Calculations on the (100) surface of SrMg2Ag4 [I4/mmm] (10.7 Å film) with DFT (PBEsol) yield a workfunction of 3.99 eV.
Calculations on the (10-10) surface of BaPdIn [P-62m] (13.4 Å film) with r2SCAN meta-GGA yield a workfunction of 1.97 eV.